Calculated properties

Q: What does r2SCAN give for ScZrZnAl (#99) (remark: metallic, and in good metals electrons carry most of the heat)?
A: The K/G is 1.97, the longitudinal wave speed c<sub>L</sub> is 5.67 km/s, the shear-wave speed c<sub>s</sub> is 3.12 km/s, the Debye velocity is 3.48 km/s, the θ<sub>D</sub> is 390 K and the κ<sub>min</sub> is 0.94 W m⁻¹ K⁻¹.

Task: estimate the r2SCAN result for ZnTiSb(PO<sub>4</sub>)<sub>3</sub> (#161).
Answer: energy separation ΔE to the next valence band 0.22 eV

Task: estimate the r2SCAN result for silver bismuthate (#12).
Answer: R at λ = 450 nm 18 %, R at λ = 550 nm 22 %, R at λ = 633 nm 22 % and R at λ = 650 nm 22 %

Q: What does r2SCAN shifted to the HSE06 gap give for Cs<sub>3</sub>NaIrO<sub>4</sub> (#15)?
A: The zero-frequency electronic refractive index is 1.91, the high-frequency relative permittivity is 3.63, the optical constant n at 589 nm is 2.00, the Δn(λ → ∞) is 0.180, the birefringence at 589 nm is 0.243 and the energy at which direct absorption first reaches 1 per micrometre is 2.47 eV.